Calculated properties

Crystal & System & Functional & Remark & Result \\
\hline
glassy Ta3N5 & reaction Ta-N + NH3 → Ta-NH2 + H-N of one molecule with one Ta-N bond, one representative scissile bond (2.06 Å), attacked Ta centre bound to 5 N, leaving-group N bound to 4 Ta at 100°, 112° and 134° to the scissile bond & transition-state theory on r2SCAN+rVV10 & not checked against measurements; a learned potential made the glass; other bonds change too; includes the molecule's move from another atom, where it may react more easily; the attacked bond doesn't fully break; no tunnelling or back reaction & lg A at 25 °C (prefactor A in s⁻¹, incl. ZPVE contribution) 15.5; lg A at 400 °C (prefactor A in s⁻¹, incl. ZPVE contribution) 14.1; lg A at 900 °C (prefactor A in s⁻¹, incl. ZPVE contribution) 13.6 \\
glassy As2Se3 & reaction Se-Se + H2 → Se-H + H-Se of one molecule with one Se-Se bond, at one 2.37 Å bond picked for a low product, with the attacked Se bonded to 1 Se and 1 As, and the leaving Se to 1 Se and 1 As at an angle of 97° to the bond & transition-state theory on r2SCAN+rVV10 & not checked against measurements; a learned potential made the glass; other bonds change too; no tunnelling or back reaction & lg A at 900 °C (prefactor A in s⁻¹, incl. ZPVE contribution) 12.0 \\
amorphous organosilicate dielectric (SiCOH) containing one -CH3 group per silicon atom (simulated as Si22C22O33H66) & reaction Si-O + CH3OH → Si-OCH3 + H-O of one molecule with one Si-O bond, site selected for a low-lying product state, Si–O distance 1.63 Å, first shell of 4 O for the attacked Si and 2 Si for the leaving O, Si–O–Si = 128° & transition-state theory on r2SCAN+rVV10 & not checked against measurements; the glass is a bond-switching model; no tunnelling or back reaction & lg A at 900 °C (prefactor A in s⁻¹, incl. ZPVE contribution) 12.6 \\
amorphous Si40O40N18C10H14 cell representing SiOCN with 11 at.% H & reaction Si-C + HCl → Si-Cl + H-C of one molecule with one Si-C bond, single Si–C bond (2.03 Å) selected for a low-lying transition state, with the Si under attack coordinated by 1 O + 1 N + 2 C and the leaving C coordinated by 4 Si, angles to the bond 99°, 115° and 116° & transition-state theory on r2SCAN+rVV10 & not checked against measurements; the glass is a bond-switching model; the highest of 2 saddles; no tunnelling or back reaction & lg A at 25 °C (prefactor A in s⁻¹, incl. ZPVE contribution) 13.1; log10(k/s⁻¹) at 400 °C, with the molecule already next to the bond 1.9; lg r at 400 °C (reaction frequency r per bond in s⁻¹, gas uptake equilibrated at 1 bar) -0.8; lg A at 400 °C (prefactor A in s⁻¹, incl. ZPVE contribution) 12.4; log10(k/s⁻¹) at 900 °C, with the molecule already next to the bond 6.2; lg r at 900 °C (reaction frequency r per bond in s⁻¹, gas uptake equilibrated at 1 bar) 2.1 \\
hydrogenated amorphous silicon carbide (SiC:H) with 42% H (modelled as Si40C44H60) & reaction Si-Si + H2S → Si-SH + H-Si of one molecule with one Si-Si bond, at one 2.21 Å bond picked for a low transition state, with the attacked Si bonded to 1 H, 2 C and 1 Si, and the leaving Si to 3 C and 1 Si at angles of 88°, 100° and 115° to the bond & transition-state theory on r2SCAN+rVV10 & not checked against measurements; the glass is a bond-switching model; other bonds change too; the attacked bond doesn't fully break; no tunnelling or back reaction & lg A at 900 °C (prefactor A in s⁻¹, incl. ZPVE contribution) 13.5 \\
amorphous SiO_x (x = 1.75) in a supercell of composition Si40O70 & reaction Si-Si + NH3 → Si-NH2 + H-Si of one molecule with one Si-Si bond, reaction at one typical bond 2.35 Å long, with 3 O and 1 Si around the attacked silicon and 3 O and 1 Si around the outgoing one, whose remaining bonds lie 102°, 103° and 132° from the reacting bond & transition-state theory on r2SCAN+rVV10 & not checked against measurements; the glass is a bond-switching model; other bonds change too; no tunnelling or back reaction & lg A at 25 °C (prefactor A in s⁻¹, incl. ZPVE contribution) 14.0; log10(k/s⁻¹) at 400 °C, with the molecule already next to the bond -9.3; lg r at 400 °C (reaction frequency r per bond in s⁻¹, gas uptake equilibrated at 1 bar) -12.5; lg A at 400 °C (prefactor A in s⁻¹, incl. ZPVE contribution) 12.7; log10(k/s⁻¹) at 900 °C, with the molecule already next to the bond -0.3; lg r at 900 °C (reaction frequency r per bond in s⁻¹, gas uptake equilibrated at 1 bar) -4.9 \\
FSG (SiOF) with 7 at.% F (modeled as Si36F8O68) & reaction Si-O + HBr → Si-Br + H-O of one molecule with one Si-O bond, at a typical Si–O–Si linkage of 150°, breaking bond 1.62 Å, target Si bonded to 4 O, leaving O to 2 Si & transition-state theory on r2SCAN+rVV10 & not checked against measurements; the glass is a bond-switching model; rough, as the saddle's unstable mode wasn't resolved; no tunnelling or back reaction & lg A at 25 °C (prefactor A in s⁻¹, incl. ZPVE contribution) 10.5; log10(k/s⁻¹) at 400 °C, with the molecule already next to the bond -1.7; lg r at 400 °C (reaction frequency r per bond in s⁻¹, gas uptake equilibrated at 1 bar) -8.0; lg A at 400 °C (prefactor A in s⁻¹, incl. ZPVE contribution) 11.2; log10(k/s⁻¹) at 900 °C, with the molecule already next to the bond 4.0; lg r at 900 °C (reaction frequency r per bond in s⁻¹, gas uptake equilibrated at 1 bar) -2.4 \\
Si32P4O74 supercell representing PSG with Si/P = 8 & reaction Si-O + H2S → Si-SH + H-O of one molecule with one Si-O bond, at a typical Si–O–Si linkage of 141°, breaking bond 1.62 Å, target Si bonded to 4 O, leaving O to 2 Si & transition-state theory on r2SCAN+rVV10 & not checked against measurements; the glass is a bond-switching model; other bonds change too; no tunnelling or back reaction & lg A at 900 °C (prefactor A in s⁻¹, incl. ZPVE contribution) 13.6 \\
Si52N56H16 model of Si-rich a-SiN:H with 13% hydrogen content & reaction Si-H + NH3 → Si-NH2 + H2 of one molecule with one Si-H bond, at one 1.49 Å bond picked for a low product, with the attacked Si bonded to 1 H, 2 N and 1 Si, and the leaving H to 1 Si & transition-state theory on r2SCAN+rVV10 & not checked against measurements; the glass is a bond-switching model; no tunnelling or back reaction & lg A at 25 °C (prefactor A in s⁻¹, incl. ZPVE contribution) 13.9; log10(k/s⁻¹) at 400 °C, with the molecule already next to the bond 3.8; lg r at 400 °C (reaction frequency r per bond in s⁻¹, gas uptake equilibrated at 1 bar) -0.1; lg A at 400 °C (prefactor A in s⁻¹, incl. ZPVE contribution) 12.8; log10(k/s⁻¹) at 900 °C, with the molecule already next to the bond 7.3; lg r at 900 °C (reaction frequency r per bond in s⁻¹, gas uptake equilibrated at 1 bar) 2.3 \\
BSG oxide with a 4:15 B-to-Si atomic ratio (simulation cell Si30B8O72) & reaction Si-O + NH3 → Si-NH2 + H-O of one molecule with one Si-O bond, at a typical Si–O–Si linkage of 144°, breaking bond 1.61 Å, target Si bonded to 4 O, leaving O to 2 Si & transition-state theory on r2SCAN+rVV10 & not checked against measurements; the glass is a bond-switching model; no tunnelling or back reaction & lg A at 900 °C (prefactor A in s⁻¹, incl. ZPVE contribution) 9.9 \\
OH-containing amorphous SiO2 (OH/Si molar ratio 1/6, cell composition Si36O75H6) & reaction Si-OH + H2S → Si-SH + H2O of one molecule with one Si-OH bond, one typical bond, r(Si–O) = 1.61 Å, CN(attacked Si) = 4 O, CN(leaving O) = 1 H + 1 Si, θ at O = 117° relative to the bond & transition-state theory on r2SCAN+rVV10 & not checked against measurements; the glass is a bond-switching model; the highest of 2 saddles; a higher saddle may lie on the way; no tunnelling or back reaction & lg A at 900 °C (prefactor A in s⁻¹, incl. ZPVE contribution) 12.0 \\
non-crystalline silicon oxycarbide containing 9 atom % C but no H (simulation cell Si42C10O64) & reaction Si-C + CH3OH → Si-OCH3 + H-C of one molecule with one Si-C bond, one typical bond, r(Si–C) = 1.95 Å, CN(attacked Si) = 2 O + 2 C, CN(leaving C) = 4 Si, θ at C = 96°, 103°, 127° relative to the bond & transition-state theory on r2SCAN+rVV10 & not checked against measurements; the glass is a bond-switching model; no tunnelling or back reaction & lg A at 25 °C (prefactor A in s⁻¹, incl. ZPVE contribution) 12.4; log10(k/s⁻¹) at 400 °C, with the molecule already next to the bond -7.0; lg r at 400 °C (reaction frequency r per bond in s⁻¹, gas uptake equilibrated at 1 bar) -10.4; lg A at 400 °C (prefactor A in s⁻¹, incl. ZPVE contribution) 11.4; log10(k/s⁻¹) at 900 °C, with the molecule already next to the bond 0.5; lg r at 900 °C (reaction frequency r per bond in s⁻¹, gas uptake equilibrated at 1 bar) -4.4 \\
glassy GeS2 & reaction Ge-S + HBr → Ge-Br + H-S of one molecule with one Ge-S bond, at a typical Ge–S–Ge linkage of 82°, breaking bond 2.27 Å, target Ge bonded to 4 S, leaving S to 2 Ge & transition-state theory on r2SCAN+rVV10 & not checked against measurements; a learned potential made the glass; rough, as the saddle's unstable mode wasn't resolved; no tunnelling or back reaction & lg A at 900 °C (prefactor A in s⁻¹, incl. ZPVE contribution) 12.4 \\
hydrogenated amorphous silicon carbon nitride (SiCN:H) with 21 at.% H (model composition Si46N32C26H28) & reaction Si-N + H2 → Si-H + H-N of one molecule with one Si-N bond, one typical bond, r = 1.79 Å, θ(Si–N–Si) = 115°/124° to it, nearest neighbors of attacked Si: 4 N, of leaving N: 3 Si & transition-state theory on r2SCAN+rVV10 & not checked against measurements; the glass is a bond-switching model; no tunnelling or back reaction & lg A at 25 °C (prefactor A in s⁻¹, incl. ZPVE contribution) 13.2; lg A at 400 °C (prefactor A in s⁻¹, incl. ZPVE contribution) 12.8; lg A at 900 °C (prefactor A in s⁻¹, incl. ZPVE contribution) 12.6 \\
glassy Al2SiO5 & reaction Al-O + HBr → Al-Br + H-O of one molecule with one Al-O bond, breaking one 1.92 Å bond picked so that both TS and product lie low in energy, where the target Al has 5 bonds to O and the outgoing O has 3 to Al, the breaking one meeting the others at 124° and 127° & transition-state theory on r2SCAN+rVV10 & not checked against measurements; a learned potential made the glass; no tunnelling or back reaction & lg A at 25 °C (prefactor A in s⁻¹, incl. ZPVE contribution) 13.1; lg A at 400 °C (prefactor A in s⁻¹, incl. ZPVE contribution) 12.9; lg A at 900 °C (prefactor A in s⁻¹, incl. ZPVE contribution) 12.9 \\